Q: What does Meep, on r2SCAN with the gap of HSE06 give for triclinic Ta2Ti2PbCa2O12 (P1)?
A: The flat-lens zone efficiency at λ = 365 nm is 86 %.

Q: What does Meep, on r2SCAN with the gap of HSE06 give for orthorhombic ScBiO3 (Pnma)?
A: The flat-lens zone efficiency at λ = 365 nm is 87 %.

Q: What does Meep, on r2SCAN with the gap of HSE06 give for trigonal Ti4Li2O9 (P-3c1)?
A: The flat-lens zone efficiency at λ = 365 nm is 83 %.

Task: estimate the Meep, on r2SCAN with the gap of HSE06 result for trigonal Ti4Ag2O9 (P-3c1).
Answer: flat-lens zone efficiency at λ = 365 nm 87 %

Q: What does Meep, on r2SCAN with the gap of HSE06 give for stibiotantalite (TaSbO4)?
A: The flat-lens zone efficiency at λ = 365 nm is 86 %.